[r2SCAN+rVV10] RuAgSn4 [I4/mcm]: calculated electronic band gap = 0.00 eV
[GGA-PBEsol] TaRhP [Pnma]: net magnetic moment μ = 0.00 μB per atom
[r2SCAN+U] rhombohedral ferric sulfate: maximum on-site magnetic moment = 4.08 μB, μ_0M_s = 0.00 T, FM stabilisation energy against the most favourable competing order = -18 meV per magnetic atom [observed: Fe2(SO4)3 (monoclinic, P21/c): ordered moment = 4.52 μB (for Fe, neutron diffraction)]
[r²SCAN] SmCoGa₂ [Cmmm]: crystallographic density D_x = 7.79 g/cm³, signed distance to the hull of all other phases (positive above) = 69 meV per atom, DOS at E_F = 0.53 per eV per atom
[r²SCAN] SrVSe₃(0 0 1) slab [P2₁] (remark: perhaps lowered by a distortion): surface energy per unit area = 0.31 J/m2
[vdW-DF3-opt2] ZrS₅ [Cmcm]: net magnetic moment μ = 0.00 μB per atom
[phonons alone in r2SCAN, at 300 K] Ba₂RhCu [P6₃/mmc]: r2SCAN electron mean free path at 300 K, including any spin-orbit correction = 27.6 nm, electron-phonon resistivity ρ_e-ph at T = 300 K = 23.26 uOhm cm
[r²SCAN] Sr₆MgSn(BO₃)₆ [R3̄]: ΔE_f = -2.92 eV atom⁻¹